Simulation summary

With rev-vdW-DF2, we obtain for Cu(P(CH3)3)Cp adsorbed on Al/Cu-terminated η2-CuAl(001) (axes b < c < a) a Cu–C bond length in the adsorbate of 2.27 Å.